Simulation summary

Compound & Case & Functional & Remark & Quadrupole coupling eQVzz/h of ⁵¹V [MHz] \\
\hline
c-silicon & substitutional vanadium atom, charge 0, spin 1/2, about D2d symmetry, nucleus: V with 4 Si at 2.45 to 2.46 Å, part of the defect and with the most spin & DD-PBE0 on HSE06 geometries & not checked against measurements; the ground state is unsure; sensitive to the k-mesh & -4.89 \\